{"formula": "AuInPd", "sg": "F-43m", "xc": "DFT (LDA)", "electronic density of states near the Fermi level (within about 0.4 eV) [states/eV per atom]": 0.460}
{"formula": "Zr₄S₂Se₅Te", "sg": "P3m1", "case": "in the unit cell of Sn₄S₂Se₅Te", "xc": "hybrid DFT (HSE06)", "electronic density of states near the Fermi level (within about 0.4 eV) [states/eV per atom]": 0.147}
{"formula": "Be2Ge2PBi3", "sg": "C2", "xc": "DFT (PBEsol)", "electronic density of states near the Fermi level (within about 0.4 eV) [states/eV per atom]": 0.109, "max. Γ phonon freq. (computed cell) [cm⁻¹]": 586.0}
{"formula": "Ta₂VN₃", "sg": "P-62c", "xc": "DFT (r2SCAN)", "electronic density of states near the Fermi level (within about 0.4 eV) [states/eV per atom]": 0.219}
{"formula": "LaNb₂Ru₃", "sg": "P4/mmm", "xc": "DFT (PBEsol)", "electronic density of states near the Fermi level (within about 0.4 eV) [states/eV per atom]": 0.691}
{"formula": "CaF2-type PtAl₂", "xc": "DFT (PBEsol)", "electronic density of states near the Fermi level (within about 0.4 eV) [states/eV per atom]": 0.398}
{"formula": "fluorite-type LuH₂", "sg": "Fm-3m", "xc": "DFT (PBEsol)", "electronic density of states near the Fermi level (within about 0.4 eV) [states/eV per atom]": 0.191, "Drude ħω_p (rms average over x, y and z) [eV]": 5.145, "orientationally averaged ρλ figure of merit [10⁻¹⁶ Ω m²]": 13.69}
{"formula": "SnGeSi₄", "sg": "P3m1", "case": "-1.6% uniaxial strain parallel to [0001]", "xc": "SCAN+rVV10", "electronic density of states near the Fermi level (within about 0.4 eV) [states/eV per atom]": 0.063}
{"formula": "BaSr₃Ni₄Si₄", "sg": "I4mm", "case": "under 4 GPa", "xc": "hybrid DFT (HSE06)", "electronic density of states near the Fermi level (within about 0.4 eV) [states/eV per atom]": 0.502}
{"formula": "GaAl₅P₅Sb", "sg": "P3m1", "xc": "DFT (PBEsol)", "electronic density of states near the Fermi level (within about 0.4 eV) [states/eV per atom]": 0.063, "Voigt–Reuss–Hill shear modulus [GPa]": 39.50, "E_VRH [GPa]": 101.3, "C11 [GPa]": 133.6, "C12 [GPa]": 51.31, "C13 [GPa]": 43.20}
{"formula": "SrMg₆Ga₂", "sg": "P4/mmm", "xc": "hybrid DFT (HSE06)", "electronic density of states near the Fermi level (within about 0.4 eV) [states/eV per atom]": 0.320}
{"formula": "ScCoIr₂B₂", "sg": "Cccm", "case": "under biaxial strain of -1% in the (010) plane", "xc": "r2SCAN+SOC", "electronic density of states near the Fermi level (within about 0.4 eV) [states/eV per atom]": 0.399, "E_strained − E_unstrained [meV atom⁻¹]": 3.447, "⟨σ∥⟩ (tension positive) [GPa]": -4.712}